Compound, Theory, Valence band offset Ev(first layer) − Ev(second layer) [eV], Theoretical band gap Eg of the first layer [eV], Theoretical band gap Eg of the second layer [eV]
Ge/In₀.₂₅Al₀.₇₅As₀.₃₇₅P₀.₆₂₅ heterojunction on a (110) Ge substrate, HSE06 + spin-orbit coupling, 1.283, 0.716, 2.006
Ba0.5Sr0.5HfO3/Ba0.5Ca0.5ZrO3 on Ba0.5Pb0.5Zr0.5Ti0.5O3(001), a dielectric-dependent hybrid + spin-orbit coupling, 0.021, 6.008, 5.551